First-principles data

the InGaSb₂(100) (P-4m2) [zincblende (110)]/HgCdTe₂(100) (P-4m2) [zincblende (110)] interface, fit 3 was studied in r2SCAN+rVV10 with HSE06 band edges (remark: not checked against measurements), where its valence offset (film less substrate) equals 0.49 eV and its conduction offset (film less substrate) equals 0.17 eV. Within r2SCAN+rVV10 with HSE06 band edges, the BaNiO₃(10-10) (P6₃/mmc)/TiO₂(101) (P4₂/mnm) interface is found to have a valence offset (film less substrate) of 0.10 eV and a conduction offset (film less substrate) of -0.08 eV. Within r2SCAN+rVV10 with HSE06 band edges, the Ag₂O₃(010) (Fdd2)/InP(110) (F-43m) interface is found to have a valence offset (film less substrate) of -1.16 eV and a conduction offset (film less substrate) of -0.84 eV. Within r2SCAN+rVV10 with HSE06 band edges, the LiO(0001) (P6₃/mmc)/BeO(0001)A (P6₃mc) interface is found to have a valence offset (film less substrate) of 1.90 eV and a conduction offset (film less substrate) of -3.33 eV. the Lu₂Sn₂O₇(110) (Fd-3m)/AlSb(110) (F-43m) interface was studied in r2SCAN+rVV10 with HSE06 band edges, where its valence offset (film less substrate) equals -2.89 eV and its conduction offset (film less substrate) equals 0.01 eV. I-42d CdSiAs2(101) on F-43m TiPtSn(100) was studied in r2SCAN+rVV10 with HSE06 band edges, where its valence offset (film less substrate) equals -0.13 eV and its conduction offset (film less substrate) equals 0.12 eV. Within r2SCAN+rVV10 with HSE06 band edges, the YVO₄(110) (I4₁/amd)/ZnRh₂O₄(111) (Fd-3m) interface is found to have a valence offset (film less substrate) of -2.90 eV and a conduction offset (film less substrate) of -1.38 eV. Within r2SCAN+rVV10 with HSE06 band edges, the MgSiAs₂(110) (I-42d)/AgInS₂(110) (I-42d) interface (remark: this method missed its lab check) is found to have a valence offset (film less substrate) of 0.47 eV and a conduction offset (film less substrate) of 0.77 eV.